Simulation summary

Pb3 S1 Se1 Sn1 Te2 [No. 42]; r2SCAN (remark: doubtful: the cells may differ in a second way, such as a distortion that only some of them made, so their differences needn't come from the stated change); energy relative to the Pmm2 order with 46% unlike pairs -8.527 meV/atom